Computed values

crystal & case & theory & remark & ¹⁷O QCC (C_Q) [MHz] & η (EFG) \\
\hline
amorphous indium gallium zinc oxide with an atomic ratio of In:Ga:Zn = 2:1:3 & O atom (bonded to 1 In, 1 Ga and 1 Zn; to 2 In, 1 Ga and 1 Zn without the defect; 2.51 Å from the defect) at an O vacancy (charge +2; the missing O was bonded to 1 Ga and 3 Zn; nearest metals Zn at 2.2 Å, Ga at 2.2 Å, Zn at 2.2 Å, Zn at 2.6 Å and Ga at 3.2 Å) & r2SCAN & such values missed their lab check; a learned potential made the glass; includes a lasting rearrangement of the glass & -3.12 & 0.86 \\